Calculated properties

| Formula | Symmetry | measured | Functional | Enthalpy of formation [eV/atom] |
|---|---|---|---|---|
| Ca4Ir6O19 | I23 | - | r²SCAN | -1.52 |
| C17H50Br | P1 | - | r²SCAN+rVV10 | -0.19 |
| NaBaN | P213 | - | r²SCAN | -0.23 |
| Ti4Si2N7 | P-3m1 | - | r²SCAN | -1.62 |
| Zn2MnO3 | Cmc2_1 | - | HSE06 | -1.66 |
| PtSnTe2Cl2 | R-3m | - | r²SCAN+rVV10 | -0.74 |
| γ-Nb4N3 | I4/mmm | - | r²SCAN | -1.14 |
| ZnGa2HfN4 | Pmn2_1 | - | r²SCAN | -0.85 |
| Li2InGa2Ge2As | P3m1 | - | r²SCAN+rVV10 | -0.32 |
| NaHCl2 | R-3m | - | r²SCAN+rVV10 | -1.35 |
| Ba2SrPbMn3O10 | Cmc2_1 | - | r²SCAN | -2.42 |
| Cu2SiC2O2F6 | P-3 | - | r²SCAN+U+rVV10 | -1.92 |
| DyZrSb | I4/mmm | - | r²SCAN | -0.93 |
| LaRhPdSn2 | P2_1/m | - | r²SCAN | -0.85 |
| Y15Bi4Mg5AsSe15 | R-3m | - | r²SCAN+rVV10 | -1.61 |
| Ge6Sb3As | Pm | - | r²SCAN+rVV10 | 0.06 |
| Fe4Ge | I4/m | - | r²SCAN | -0.03 |
| linnaeite (Co3S4) | - | formation enthalpy = -358.99 kJ/mol (298 K) | r²SCAN | -0.54 |
| Lu5Zr2TiN8 | C2/m | - | r²SCAN | -2.00 |
| Bi2Sb | P-3m1 | - | r²SCAN+rVV10 | 0.06 |
| CaNbN2 | R-3m | - | r²SCAN | -1.38 |
| Mo5N4 | R-3m | - | r²SCAN | -0.46 |
| InAl2Sb3 | Imm2 | - | r²SCAN+rVV10 | -0.22 |
| MoTe3O9 | P31c | - | GGA-PBEsol | -1.31 |